Computed values

Compound & Space group & System & Functional & Work function φ [eV] \\
\hline
hexagonal ordered Sn$_{0.5}$Ge$_{0.5}$ (0001) & P$\bar{6}$m2 & 14.4 Å film, hydrogen-capped & PBEsol & 4.5 \\